- anatase-phase TiO<sub>2</sub>/SiO<sub>2</sub> superlattice with (001) interfaces, alternating 2 and 2 cation layers, stress-free, space group P21/m, axes of the ideal anatase cell with a ≤ b: PBEsol (remark: the same calculation in r2SCAN+rVV10 missed its lab check) soft-mode frequency along a 407 cm-1, soft-mode frequency along b 415 cm-1, soft-mode frequency along c 495 cm-1, soft-mode share of the ionic permittivity along a 0.22, soft-mode share of the ionic permittivity along b 0.48, soft-mode share of the ionic permittivity along c 0.75